Computed values

## amorphous mixed oxide of indium, gallium and zinc in the atomic proportions 1:4:1, O atom (bonded to 3 Ga; 3.18 Å from the defect) at interstitial H (charge +1; as a hydroxyl; nearest metals Ga at 2.4 Å, Ga at 2.4 Å, Ga at 2.8 Å, Zn at 2.9 Å and Ga at 3.0 Å)
DFT-r2SCAN results
remark: such values missed their lab check; a learned potential made the glass
¹⁷O quadrupole coupling C_Q (eQV_zz/h): 5.34 MHz
quadrupolar asymmetry: 0.55

## amorphous mixed oxide of indium, gallium and zinc in the atomic proportions 2:1:3, O atom (bonded to 2 In, 1 Ga and 1 Zn at 1.84 to 2.20 Å), defect-free quenched configuration #3
HSE06 on r2SCAN geometries results
remark: such values missed their lab check; a learned potential made the glass
¹⁷O quadrupole coupling C_Q (eQV_zz/h): -1.80 MHz

## amorphous mixed oxide of indium, gallium and zinc in the atomic proportions 4:2:3, O atom (bonded to 1 In and 2 Zn; 3.08 Å from the defect) at an O vacancy holding one H (charge -1; as H on metal; the missing O was bonded to 1 In, 1 Ga and 2 Zn; nearest metals Zn at 1.6 Å, Ga at 1.7 Å, Zn at 2.0 Å, In at 2.6 Å and Zn at 3.2 Å)
LAK on r2SCAN geometries results
remark: such values missed their lab check; a learned potential made the glass; it may ionize in a larger cell; metals trap two of the electrons, and in HSE06 such forms are almost never as stable as charge +1
¹⁷O quadrupole coupling C_Q (eQV_zz/h): 4.53 MHz

## amorphous In-Zn oxide (In:Zn = 1:2), O atom (bonded to 1 In and 3 Zn at 2.01 to 2.21 Å), defect-free, quenched sample 4
HSE06 on r2SCAN geometries results
remark: such values missed their lab check; a learned potential made the glass; the sign means little, as η is near 1
¹⁷O quadrupole coupling C_Q (eQV_zz/h): -2.90 MHz

## amorphous In-Ga-Zn oxide (In:Ga:Zn = 10:1:1), O atom (bonded to 3 In and 1 Zn; 3.85 Å from the defect) at an O vacancy holding one H (charge -1; as H on metal; the missing O was bonded to 4 In; nearest metals In at 2.0 Å, In at 2.0 Å, In at 2.5 Å, In at 2.5 Å and Zn at 3.4 Å)
DFT-r2SCAN results
remark: such values missed their lab check; a learned potential made the glass; it may ionize in a larger cell; metals trap two of the electrons, and in HSE06 such forms are almost never as stable as charge +1
¹⁷O quadrupole coupling C_Q (eQV_zz/h): 2.25 MHz
quadrupolar asymmetry: 0.70

## amorphous InGaO_x (In/Ga = 1/2), O atom (bonded to 2 In and 2 Ga; 3.52 Å from the defect) at an O vacancy with one H 2.7 Å away (charge -1; as H on metal; the missing O was bonded to 1 In and 2 Ga; the metals nearest to the vacant site are Ga at 0.8 Å, In at 2.3 Å, Ga at 2.8 Å, Ga at 3.2 Å and Ga at 3.5 Å)
HSE06 on r2SCAN geometries results
remark: such values missed their lab check; a learned potential made the glass; metals trap two of the electrons, and in HSE06 such forms are almost never as stable as charge +1
¹⁷O quadrupole coupling C_Q (eQV_zz/h): 3.35 MHz

## amorphous mixed oxide of indium, gallium and zinc in the atomic proportions 2:1:1, O atom (bonded to 2 In, 1 Ga and 1 Zn at 1.91 to 2.41 Å), defect-free quenched configuration #8
DFT-r2SCAN results
remark: such values missed their lab check; a learned potential made the glass
¹⁷O quadrupole coupling C_Q (eQV_zz/h): -1.92 MHz
quadrupolar asymmetry: 0.67

## amorphous InGaO_x (In/Ga = 2/1), O atom (bonded to 3 In at 2.03 to 2.11 Å) (the higher in coupling of 2 such), defect-free quenched configuration #7
DFT-r2SCAN results
remark: such values missed their lab check; a learned potential made the glass
¹⁷O quadrupole coupling C_Q (eQV_zz/h): 5.57 MHz
quadrupolar asymmetry: 0.27

## amorphous InZnO_x (In/Zn = 2/1), O atom (bonded to 3 In and 1 Zn; 3.81 Å from the defect) at interstitial H (charge -1; as H on metal; nearest metals Zn at 1.8 Å, In at 1.9 Å, Zn at 2.3 Å, Zn at 2.9 Å and In at 3.5 Å)
DFT-r2SCAN results
remark: such values missed their lab check; a learned potential made the glass; usually not the lowest form at this charge; the sign means little, as η is near 1
¹⁷O quadrupole coupling C_Q (eQV_zz/h): 2.93 MHz
quadrupolar asymmetry: 0.94

## amorphous InGaO_x (In/Ga = 1/5), O atom (bonded to 3 Ga at 1.83 to 1.91 Å) (the lower in coupling of 2 such), defect-free quenched configuration #7
DFT-r2SCAN results
remark: such values missed their lab check; a learned potential made the glass
¹⁷O quadrupole coupling C_Q (eQV_zz/h): 4.59 MHz
quadrupolar asymmetry: 0.52

## amorphous Ga-Zn oxide (Ga:Zn = 2:1), O atom (bonded to 3 Ga; 3.00 Å from the defect) at an O vacancy (charge 0; the missing O was bonded to 2 Ga and 1 Zn; nearest metals Ga at 1.2 Å, Ga at 1.5 Å, Zn at 2.7 Å, Ga at 3.5 Å and Zn at 3.6 Å)
DFT-r2SCAN results
remark: such values missed their lab check; a learned potential made the glass; includes a lasting rearrangement of the glass
¹⁷O quadrupole coupling C_Q (eQV_zz/h): 5.59 MHz
quadrupolar asymmetry: 0.29

## amorphous GaZnO_x (Ga/Zn = 1/1), O atom (bonded to 2 Ga and 1 Zn; 3.72 Å from the defect) at interstitial H (charge +1; as a hydroxyl; nearest metals Ga at 2.4 Å, Zn at 2.6 Å, Ga at 3.2 Å, Zn at 3.4 Å and Zn at 3.6 Å)
HSE06 on r2SCAN geometries results
remark: such values missed their lab check; a learned potential made the glass; includes a lasting rearrangement of the glass
¹⁷O quadrupole coupling C_Q (eQV_zz/h): 5.59 MHz